Computed values

When Ba1 Fe2 Se3 (Pm) is calculated with r2SCAN+rVV10 and PBEsol+U, the ω_LO,max is 302 cm⁻¹.